{"formula": "CoNiSi₄", "sg": "P4/mmm", "case": "neutral V_Si, 24-atom cell", "xc": "PBE", "mean density of states in a window of roughly ±0.4 eV centred on EF [states/eV per atom]": 0.311}